When the (110) surface of Ta3W4GeSi13 in I4mm is calculated with r²SCAN+rVV10, the work function is 4.3 eV. We ran r²SCAN on the Al2Mo7Re4Ru (107) surface in P4/mmm and found that its work function is 4.8 eV. When the Hf2Os4ScZr (211) surface in I4/mmm is calculated with r²SCAN, the surface energy is 3.0 J/m2. We ran r²SCAN on rhombohedral F3Ni in R-3c and found that its least plasma energy over polarisations is 2.47 eV, its ratio of the second-greatest to the greatest of the three principal plasma energies is 0.93, its share of sunlight that a flat surface absorbs is 68 %, its transmittance of daylight through a film 200 nm thick is 6 %, its plasmonic quality −ε1/ε2 at 555 nm is 0.00 and its reflectance at 555 nm is 10 %. When S2Si in P42/nmc (bands: hse06, direction: fastest, kelvin: 300, field: 100, length: 50) is calculated with ensemble Monte Carlo (on r²SCAN's valleys corrected by HSE06), the maximum drift velocity of electrons is 1.84 10⁷ cm/s, the field at which electrons reach 90% of their maximum velocity is 140 kV/cm, the field at the electrons' peak velocity is 200 kV/cm, the fall of the electrons' velocity between the field of its maximum and twice that field is 20 %, the drift velocity of electrons at 100 kV/cm is 1.41 10⁷ cm/s and the mean energy of electrons at 100 kV/cm is 0.081 eV. We ran r²SCAN+rVV10 on BiCs4In2Sb3 in Cmcm and found that its volume is 45 Å³/atom. We ran r²SCAN+rVV10 on ZnBe3Te4 in P-43m and found that its net moment is 0.0 μB/atom. We ran r²SCAN on the HfO3Pb (110) surface in I4/m and found that its ionization energy is 5.3 eV. When BeO2Zn in I-42d (temperature: 300) is calculated with Boltzmann equation in r²SCAN, the mean lattice thermal conductivity in r2SCAN at 300 K is 26.7 W/(m K), the lattice thermal conductivity in its worst direction at 300 K by the Boltzmann equation in r2SCAN is 23.48 W/(m K), the ratio of the best direction's lattice thermal conductivity to the worst's at 300 K by the Boltzmann equation in r2SCAN is 1.20, the mean width of the phonons, as a share of their frequency, at 300 K by the Boltzmann equation in r2SCAN is 0.89 % and the share of the lattice thermal conductivity that is tunnelling between modes at 300 K by the Boltzmann equation in r2SCAN is 1.14 %. When C4MoScTaTi in P-6m2 is calculated with r²SCAN, the net moment is 0.0 μB/atom. We ran r²SCAN+rVV10 on the AsBrZn2 (102) surface in I-42d and found that its surface energy is 0.5 J/m2. When CdPrRbSe3 in Cmcm is calculated with r²SCAN+rVV10, the volume is 31 Å³/atom. We ran a fit to the RPA's screening (on r²SCAN's bands) on AsBiO3 in P21 and found that its inverse range of the screening is 1.32 Å⁻¹. When C2NbZr in P4/nmm is calculated with r²SCAN, the phonon-limited resistivity at 300 K is 49 μΩ cm. As measured, Zr0.5Nb0.5C (alloy, Fm-3m) has a resistivity of 68 μΩ cm (before irradiation). When Ti3Ni20B6 in Fm-3m is calculated with r²SCAN, the volume is 10 Å³/atom. We ran GGA-PBEsol on K2In2BiSb in P4/nmm and found that its bulk modulus is 20 GPa. When the (111) surface of Mn2Ge3O8 in C2/m is calculated with r²SCAN+U, the surface energy is 1.0 J/m2. We ran HSE on O7Sc2Ti2 in C2/m and found that its energy of formation is -3.4 eV/atom. When F2O3Sn4 in R3 is calculated with r²SCAN+rVV10, the volume is 18 Å³/atom. We ran r²SCAN with the gap of HSE06, with independent particles on Hf3Au4Sn4 in I-42m and found that its film's extinction coefficient k at 193 nm is 1.96, its film's refractive index n at 193 nm is 1.24 and its thickness for an optical density of 3 at 193 nm is 57 nm. When HgSnTe4Zn in I-4 (temperature: 600, carriers: electrons, doping: 19) is calculated with phonons at Γ and the response to a field (r²SCAN+rVV10), the static permittivity, as AMSET was given it is 14.2 and the polar phonon's effective energy is 13 meV. When CoGa2GeNi2 in Ama2 is calculated with r²SCAN, the volume is 14 Å³/atom. We ran r²SCAN on the BBiO3 (111) surface in Cc and found that its surface energy is 0.6 J/m2. We ran r²SCAN on LuMgCrO4 in Imma and found that its shear modulus is 73 GPa and its Young's modulus is 189 GPa.